Computed values

amorphous InGaZnO4 of low density (5.24 g/cm³), O atom (bonded to 2 In, 1 Ga and 1 Zn at 2.08 to 2.33 Å), defect-free, quenched sample 1 by HSE06 on r²SCAN geometries (remark: such values missed their lab check; a learned potential made the glass) => ¹⁷O quadrupolar coupling constant C_Q -3.33 MHz